Calculated properties

At the r2SCAN level, the (102) surface of Sr3CdS4 (space group Pmmm) shows an ionization energy of 4.81 eV.

At the r2SCAN level, a (1 1 1̄) slab of Y₂O₂(O₂) (space group C2/m, No. 12) shows an ionization energy of 5.34 eV.

At the r2SCAN+rVV10 level, a (1 0 0) slab of Cs₃SbS₃ (space group P2₁3, No. 198) shows an ionization energy of 3.71 eV.

According to r2SCAN, a (0 1 0) slab of ordered Sc₀.₂₅Ga₀.₇₅N (space group Cm, No. 8) has an ionization energy of 5.08 eV.

At the r2SCAN level, the (001) surface of Sr2MnO4 (space group I4/mmm) shows an ionization energy of 3.74 eV.

At the r2SCAN+D4 level, the (10-1) surface of CF4 (space group C2/c) shows an ionization energy of 10.86 eV.

At the r2SCAN level, the (100) surface of LiBeN (space group P21/c) shows an ionization energy of 3.61 eV.

At the r2SCAN level, the (100) surface of Na3BeH5 (space group I4/mcm) shows an ionization energy of 4.37 eV.

At the r2SCAN+rVV10 level, a (0001) slab of K₃Cu₃P₂ (space group R3̄m, No. 166) shows an ionization energy of 2.02 eV.

According to r2SCAN, a (2 0 1̄) slab of Ba₃Mo₂O₈ (space group C2/c, No. 15) has an ionization energy of 2.85 eV.

At the r2SCAN level, a (101̄4) slab of LiNO₃ (space group R3̄c, No. 167) shows an ionization energy of 7.30 eV.

At the r2SCAN+U level, a (0 1 0) slab of MnSnF₄ (space group Cmc2₁, No. 36) shows an ionization energy of 6.65 eV.

At the r2SCAN level, a (101̄0) slab of Al₅C₃N (space group P6₃mc, No. 186) shows an ionization energy of 4.14 eV.

According to r2SCAN, a (1 0 1) slab of VO (space group Pmmn, No. 59) has an ionization energy of 1.98 eV.

At the r2SCAN level, a (101̄0) slab of BaMgO₂ (space group P3₁21, No. 152) shows an ionization energy of 3.29 eV.

According to r2SCAN+rVV10, a (1 0 1) slab of Li₂HgSnSe₄ (space group I4̄2m, No. 121) has an ionization energy of 5.39 eV.